Simulation summary

Task: estimate the r2SCAN meta-GGA result for Co1 Ir2 Os1 Re4 [Amm2, orthorhombic].
Answer: heat of formation -0.18 eV per atom

Task: estimate the HSE06 hybrid DFT result for Al1 La2 N1 O3 [I4mm, tetragonal].
Answer: heat of formation -2.88 eV per atom

Task: estimate the r²SCAN+rVV10 result for Cl5 Cs3 Fe1 [Cmcm, orthorhombic].
Answer: heat of formation -1.95 eV per atom

Q: What does r2SCAN meta-GGA give for Ba2 Hg1 O4 Pd1 [P4/mmm, tetragonal]?
A: The heat of formation is -1.72 eV per atom.

Q: What does r2SCAN meta-GGA give for B1 Ba2 In1 Se5 [Pm, monoclinic]?
A: The heat of formation is -1.36 eV per atom.

Task: estimate the r²SCAN+rVV10 result for lithium fluoride [Amm2, orthorhombic].
Answer: heat of formation -3.14 eV per atom
When LiF (rock-salt, Fm-3m) is measured, the formation enthalpy is -146.3 kcal/mol.

Task: estimate the r²SCAN+rVV10 result for Cs2HgCl4 [Ama2].
Answer: heat of formation -1.70 eV per atom

Q: What does r²SCAN+rVV10 give for Cs2 I6 Tc1 [Fm-3m, cubic]?
A: The heat of formation is -1.00 eV per atom.

Q: What does DFT (PBE) give for Al2 Ca1 Ni1 [Cmcm, orthorhombic]?
A: The heat of formation is -0.48 eV per atom.

Q: What does HSEsol give for Al1 Na1 Po1 Te1 [I212121, orthorhombic]?
A: The heat of formation is -0.68 eV per atom.

Q: What does r²SCAN+rVV10 give for UO2(OH)2·H2O [Pnc2, orthorhombic]?
A: The heat of formation is -1.91 eV per atom.
In experiments on UO3(H2O)2 (phase not stated), the formation enthalpy is -446.2 kcal/mol (298 K).

Q: What does r2SCAN meta-GGA give for ordered K0.5Li0.5SrF3 [Cmc21, orthorhombic]?
A: The heat of formation is -3.69 eV per atom.

Q: What does r2SCAN meta-GGA give for Be1 O6 V2 [I-42d, tetragonal]?
A: The heat of formation is -2.58 eV per atom.

Task: estimate the r²SCAN+rVV10 result for Br6 Hg1 Pb3 [P21/m, monoclinic].
Answer: heat of formation -0.91 eV per atom

Task: estimate the DFT (PBE) result for Cu1 Sb1 Sc1 [P63mc, hexagonal].
Answer: heat of formation -0.53 eV per atom

Task: estimate the DFT (PBE) result for Ir1 Mn3 Pd2 [P4/mmm, tetragonal].
Answer: heat of formation -0.29 eV per atom

Q: What does r2SCAN meta-GGA give for B1 Li1 Ni3 [Pm-3m, cubic]?
A: The heat of formation is -0.10 eV per atom.

Task: estimate the DFT (PBE) result for Sc2NiGe [P21/m].
Answer: heat of formation -0.71 eV per atom

Task: estimate the DFT (PBE) result for Dy5 Tl4 [P63/mcm, hexagonal].
Answer: heat of formation -0.34 eV per atom

Task: estimate the HSE06 hybrid DFT result for scandium aluminate [R3c, rhombohedral].
Answer: heat of formation -3.39 eV per atom

Task: estimate the r2SCAN meta-GGA result for Nb1 Os1 Ta1 [Amm2, orthorhombic].
Answer: heat of formation -0.30 eV per atom

Q: What does r2SCAN meta-GGA give for F6 Mg1 Pb2 [P-3, trigonal]?
A: The heat of formation is -2.95 eV per atom.

Task: estimate the r2SCAN meta-GGA result for B3 Ir3 Pt2 [P3m1, trigonal].
Answer: heat of formation -0.18 eV per atom

Task: estimate the PBE+D3 result for sulfur tetrachloride [I-43m, cubic].
Answer: heat of formation -0.32 eV per atom

Task: estimate the optB86b-vdW result for Cs1 Sb1 Se3 [P-1, triclinic].
Answer: heat of formation -0.58 eV per atom

Task: estimate the r2SCAN meta-GGA result for Bi1 Sb3 Zr2 [P21/m, monoclinic].
Answer: heat of formation -0.56 eV per atom

Task: estimate the r2SCAN meta-GGA result for Ca1 Eu1 H1 N1 [R3m, rhombohedral].
Answer: heat of formation -0.93 eV per atom

Q: What does DFT (PBE) give for C2 N3 Th3 [Cm, monoclinic]?
A: The heat of formation is -1.05 eV per atom.

Q: What does r2SCAN meta-GGA give for Li2InAlF6 [P63]?
A: The heat of formation is -3.16 eV per atom.

Q: What does DFT (PBE) give for cesium tetrafluoromanganate(II) [P21/m, monoclinic]?
A: The heat of formation is -2.53 eV per atom.

Task: estimate the r2SCAN meta-GGA result for H1 K2 P1 Zn1 [I4mm, tetragonal].
Answer: heat of formation -0.21 eV per atom

Task: estimate the r²SCAN+U result for CrTiO4 [I41/a].
Answer: heat of formation -2.64 eV per atom